Computed values

r2SCAN+rVV10 predicts that the (11-20) surface of Cs2NaMnH6 in P-3m1 (9.3 Å film) has a maximum local spin moment of 1.726 μ_B.
r2SCAN+rVV10 predicts that Pb₂FeBiO₆(010) surface in C2/m, no. 12 (8.5-Å-thick slab) (remark: not the ground state) has a maximum local spin moment of 3.984 μ_B.
HISS predicts that 12R-Ba₄ZrRu₃O₁₂ has a maximum local spin moment of 1.428 μ_B.
r2SCAN+rVV10 predicts that the (100) surface of NaNiO2 in Pmmn (5.6 Å film) has a maximum local spin moment of 1.522 μ_B.
MS-PBEl gives Lu substituting for Sr in scheelite SrWO4 in I41/a (25% Lu) (remark: doubtful: differences from other cells or methods may come from unequal k-meshes, smearings or other settings) a maximum local spin moment of 0.545 μ_B.
r2SCAN predicts that MnHfF6 in Fm-3m has a maximum local spin moment of 4.450 μ_B.
r2SCAN+rVV10 gives LiSrCuF6 in P312 a maximum local spin moment of 1.239 μ_B.
r2SCAN+rVV10 predicts that Hg at the In position in BaInCrF₆ in P3m1, no. 156 (substituted fraction x = 1/6) has a maximum local spin moment of 2.538 μ_B.
PBEsol+SOC gives a neutral In monovacancy in In₂GaAl₄P₇ in Imm2, no. 44 (simulation box of 28 atoms) a maximum local spin moment of 0.264 μ_B and a maximum absolute site-resolved orbital moment m_orb of 0.001 μ_B.
r2SCAN predicts that CsCrP₂S₇ in C2, no. 5 has a maximum local spin moment of 2.846 μ_B.
HLE16 gives CaInVF₆ in P312, no. 149 a maximum local spin moment of 2.108 μ_B.
r2SCAN predicts that YScCuS₂Te₂O₁₄ in P1, no. 1 has a maximum local spin moment of 0.674 μ_B.
HISS predicts that Hf₄ZrCo₅ in P4/mmm, no. 123 has a maximum local spin moment of 1.728 μ_B.
r2SCAN+rVV10 predicts that a 2D sheet of MnS₂ in R3̄m, no. 166 (thickness 1 layer) has a maximum local spin moment of 3.103 μ_B and a m_L (most magnetic element) of 0.003 μ_B.
r2SCAN predicts that V₂CrGaO₆ in R3, no. 146 has a maximum local spin moment of 2.441 μ_B.
PBEsol gives Ba₂PrSbO₆(101̄0) surface in R3̄, no. 148 (3.5-Å-thick slab) (remark: doubtful: the result may have an error that comes from the set-up or the analysis) a maximum local spin moment of 1.309 μ_B.
r2SCAN predicts that CrAsSe in P2₁3, no. 198 has a maximum local spin moment of 3.072 μ_B, a VRH Poisson's ratio of 0.222, a longitudinal wave velocity of the polycrystalline aggregate of 5.352 km/s, a transverse acoustic velocity v_T in polycrystalline form of 3.199 km/s and a Debye temperature from elastic constants of 393.9 K.
PBEsol predicts that vanadium at the Ag position in α-AgGaO₂ in R3̄m, no. 166 (substituted fraction x = 1/7) (remark: doubtful: differences from other cells or methods may come from unequal k-meshes, smearings or other settings) has a maximum local spin moment of 1.445 μ_B.
r2SCAN gives Li₂EuGeS₄(100) surface in I4̄2m, no. 121 (13.0-Å-thick slab) a maximum local spin moment of 6.909 μ_B.
r2SCAN+rVV10 predicts that AgFeF₄ in Cmcm, no. 63 (remark: not the ground state) has a maximum local spin moment of 4.146 μ_B.
TM gives CrRuFeGe in R3m, no. 160 a maximum local spin moment of 2.013 μ_B.
r2SCAN predicts that P substituting for S in CsGdS2 in P63/mmc (1 in 16) has a maximum local spin moment of 7.023 μ_B.
HSE06 gives MnGeS₄ in C2/m, no. 12 a maximum local spin moment of 3.380 μ_B.
BLYP predicts that Ba₃Hf₂MnO₉ in P3̄m1, no. 164 has a maximum local spin moment of 2.660 μ_B.